[SevenNet-0 (machine-learned potential)] FeHf3Rh2 (P4/mmm) (remark: doubtful: it relaxed to a cell whose proportions differ from the given one's by over 8%; without LO-TO splitting): highest optical phonon frequency at Γ = 157 1/cm
[vdW-DF3-opt1] B6MgNb2 (P6/mmm) (remark: doubtful: it includes the strain energy of another functional's geometry): formation enthalpy = -0.61 eV per atom
[LDA] Cu2ZnI4 (I-42m): ΘD (elastic) = 169.3 K
[HSE06] Bi3Li12Sb (Pm-3m): calculated bandgap energy = 0.83 eV